DFT results

We ran HSE06 hybrid DFT on Hf6Ga2N (Fm-3m) and found that its density of states within about 0.4 eV of the Fermi level is 0.582 states/eV per atom.
We ran SevenNet-l3i5+D3(BJ) (machine-learned potential) on Y4N2Br3Cl3 (Cm) and found that its volume is 23.9 Å³/atom.
When AgSnBi (R-3m) is calculated with HSE06 hybrid DFT, the density of states within about 0.2 eV of the Fermi level is 0.228 states/eV per atom.
We ran SevenNet-0 (machine-learned potential) on V_Mg⁰ in BaMg2InGa (I4mm) (25-atom cell, from the pure elements) and found that its defect formation energy is 0.94 eV.
We ran vdW-DF3-opt2 on Hf2V2C3 (C2/m) and found that its density of states within about 0.4 eV of the Fermi level is 0.422 states/eV per atom.
When Be2Ag4SiGeTe8 (Amm2) is calculated with PET-OMat-S (machine-learned potential), the volume is 29.2 Å³/atom.
When Mg3La4Ge (P4/mmm) is calculated with HSE12, the density of states within about 0.4 eV of the Fermi level is 0.655 states/eV per atom.
When Ru4Bi7Pb (Cm) is calculated with PET-MAD-S 1.6 (machine-learned potential), the volume is 24.0 Å³/atom.
We ran r2SCAN meta-GGA on a neutral Te vacancy (site 1 of 2) in RhPd3Te6 (R3) (30-atom cell) and found that its density of states within about 0.4 eV of the Fermi level is 0.535 states/eV per atom.
We ran DFT (PBEsol) on a (101)-oriented surface of Ti4VGe3 (I4/mcm) (4.4 Å film) and found that its density of states within about 0.2 eV of the Fermi level is 1.224 states/eV per atom.
When Ge_N in Al3NP2 (Imm2) (1 in 9) is calculated with OFR2, the net spin moment of the cell is 0.919 μB and the largest spin moment on one atom is 0.221 μB.
When a (100)-oriented surface of MoCoP (Pnma) (11.5 Å film) is calculated with HISS, the work function is 5.09 eV.